{"compound": "GaAlN2", "space_group": "P3m1", "method": "DFT (r2SCAN)", "total-energy difference E − E_R3m [meV atom⁻¹]": -11.65}
{"compound": "indium monoselenide", "space_group": "I4/mmm", "method": "RPA@r²SCAN", "total-energy difference E − E_R3m [meV atom⁻¹]": 48.72}
{"compound": "germanium carbide", "space_group": "P4₂/mnm", "method": "DFT-PBEsol", "total-energy difference E − E_R3m [meV atom⁻¹]": 102.2}
{"compound": "magnesium telluride", "space_group": "Fm3̄m", "method": "PBEsol+D3(BJ)", "total-energy difference E − E_R3m [meV atom⁻¹]": -123.7}